At the DFT (PBEsol) level, MoPt2 (No. 71) shows a DOS within ~0.2 eV of EF of 0.603 states/eV per atom and an average electron speed at the Fermi level of 5.402 10⁵ m/s.
According to r2SCAN meta-GGA, Y2Ga2Se (No. 166) (biaxially strained by +3% in the (0001) plane, cell otherwise fixed) has a DOS within ~0.2 eV of EF of 0.223 states/eV per atom, a total energy per atom referenced to zero strain of 24.48 meV/atom and a half-trace of the in-plane stress tensor (compression negative) of 5.583 GPa.
According to SCAN, Mg4Pt2Ag (No. 166) ((0001) in-plane biaxial strain of -2.4%) has a DOS within ~0.2 eV of EF of 0.350 states/eV per atom.
According to rVV10, W3S2 (No. 139) (keeping the Nb3S2 lattice) has a DOS within ~0.2 eV of EF of 1.004 states/eV per atom.
According to r2SCAN meta-GGA, Ti2RuNi2Si5 (P4/mmm) has a DOS within ~0.2 eV of EF of 0.483 states/eV per atom.
According to optB88-vdW, L12 TiPd3 ((111) in-plane biaxial strain of +1.2%) (remark: doubtful: the average over energy may be far from the value at the Fermi level itself, and can even change the other way) has a DOS within ~0.2 eV of EF of 0.649 states/eV per atom and an average electron speed at the Fermi level of 2.020 10⁵ m/s.
At the r2SCAN meta-GGA level, LuNi4Ga2Al (No. 166) (biaxially strained by +1% in the (10-10) plane, cell otherwise fixed) shows a DOS within ~0.2 eV of EF of 0.447 states/eV per atom, a total energy per atom referenced to zero strain of 2.401 meV/atom and a half-trace of the in-plane stress tensor (compression negative) of 2.738 GPa.
According to DFT-LDA, Sn6BiAs (R3m) has a DOS within ~0.2 eV of EF of 0.442 states/eV per atom.
At the DFT-LDA level, PtNb2Se6 (C2/m) shows a DOS within ~0.2 eV of EF of 0.205 states/eV per atom.
At the DFT (PBEsol) level, PdZrF6 (No. 148) (at p = 4.5 GPa) shows a DOS within ~0.2 eV of EF of 1.051 states/eV per atom.
At the r2SCAN meta-GGA level, Cr2PdTe6 (No. 162) (at p = 2 GPa) shows a DOS within ~0.2 eV of EF of 0.356 states/eV per atom, a spin polarization ratio near the Fermi energy of 27.36 % and a highest spin moment of any atom of 2.715 Bohr magnetons.
At the DFT (PBEsol) level, Ca2CuO3 (No. 71) (at p = 5 GPa) shows a DOS within ~0.2 eV of EF of 0.114 states/eV per atom.
At the WC level, Hf4Ga2GeC (No. 164) shows a DOS within ~0.2 eV of EF of 0.627 states/eV per atom.
According to r2SCAN meta-GGA, NbNi2Zn3 (P4/mmm) has a DOS within ~0.2 eV of EF of 0.490 states/eV per atom.
At the HSE06 hybrid DFT level, Rh2CuAl3 (P4/mmm) shows a DOS within ~0.2 eV of EF of 0.173 states/eV per atom.
According to r2SCAN meta-GGA, HfTiPd2Ge4 (P4mm) (on the lattice of HfTiNi2Ge4) has a DOS within ~0.2 eV of EF of 0.487 states/eV per atom, a Voigt–Reuss–Hill shear modulus of 86.46 GPa, an E_VRH of 224.3 GPa, a stiffness matrix element C11 of 276.1 GPa, a stiffness matrix element C12 of 170.4 GPa and a stiffness matrix element C13 of 127.7 GPa.
At the DFT (PBEsol) level, In2BSbAs2 (No. 44) shows a DOS within ~0.2 eV of EF of 0.152 states/eV per atom.
At the DFT-LDA level, L1₁-ordered PtCu (under uniaxial strain of -1.5% in the [11-20] direction, other dimensions fixed) shows a DOS within ~0.2 eV of EF of 0.399 states/eV per atom, an average electron speed at the Fermi level of 7.802 10⁵ m/s, a total energy per atom referenced to zero strain of 4.287 meV/atom and a tension-positive uniaxial stress of -6.820 GPa.
At the r2SCAN meta-GGA level, V4Ni (Fmmm) (at 12 GPa) shows a DOS within ~0.2 eV of EF of 1.270 states/eV per atom, a Voigt–Reuss–Hill shear modulus of 58.40 GPa, an E_VRH of 162.4 GPa, a VRH Poisson's ratio of 0.390, a polycrystalline longitudinal elastic wave velocity vl of 6.668 km/s and a transverse elastic wave velocity in the polycrystal of 2.829 km/s.
At the DFT (PBEsol) level, La2Ag3Au (No. 25) shows a DOS within ~0.2 eV of EF of 0.840 states/eV per atom.
At the DFT (PBEsol) level, Rh5Pt3 (No. 119) shows a DOS within ~0.2 eV of EF of 1.589 states/eV per atom.
At the HSE06 hybrid DFT level, ScNi2Zn (No. 123) shows a DOS within ~0.2 eV of EF of 0.253 states/eV per atom, an average electron speed at the Fermi level of 7.253 10⁵ m/s, a Voigt–Reuss–Hill shear modulus of 50.05 GPa, an E_VRH of 132.8 GPa, a stiffness matrix element C11 of 163.8 GPa and a stiffness matrix element C12 of 135.1 GPa.
According to DFT (PBEsol), Mn2Pt2Ni5 (No. 12) has a DOS within ~0.2 eV of EF of 1.082 states/eV per atom, a spin polarization ratio near the Fermi energy of -23.02 % and a highest spin moment of any atom of 3.306 Bohr magnetons.
According to DFT-LDA, Ca2Cu3Zn (R-3m) has a DOS within ~0.2 eV of EF of 0.491 states/eV per atom.
At the HSE06 hybrid DFT level, LuNb2Al4 (No. 139) shows a DOS within ~0.2 eV of EF of 0.300 states/eV per atom.
According to MS-PBEl, Ga2B2N3P (No. 160) has a DOS within ~0.2 eV of EF of 0.152 states/eV per atom.
At the TM level, Co2NiIn3 (No. 123) shows a DOS within ~0.2 eV of EF of 0.490 states/eV per atom, a spin polarization ratio near the Fermi energy of 2.36 % and a highest spin moment of any atom of 0.790 Bohr magnetons.
According to BEEF-vdW, Hf6VSb2 (No. 189) has a DOS within ~0.2 eV of EF of 0.809 states/eV per atom.
At the r²SCAN+SOC level, Zr2Ir3CuSi4 (P-4m2) shows a DOS within ~0.2 eV of EF of 0.387 states/eV per atom.
At the MS-B86bl level, Ta2CrFeRu2 (No. 12) (remark: doubtful) shows a DOS within ~0.2 eV of EF of 0.936 states/eV per atom, a spin polarization ratio near the Fermi energy of -10.03 % and a highest spin moment of any atom of 2.089 Bohr magnetons.
At the DFT-LDA level, Cu3CaTe4 (No. 215) shows a DOS within ~0.2 eV of EF of 0.723 states/eV per atom.
According to DFT (PBEsol), FeMn2Ni (No. 10) (remark: doubtful) has a DOS within ~0.2 eV of EF of 1.058 states/eV per atom, an average electron speed at the Fermi level of 2.629 10⁵ m/s, a spin polarization ratio near the Fermi energy of 21.46 % and a highest spin moment of any atom of 1.770 Bohr magnetons.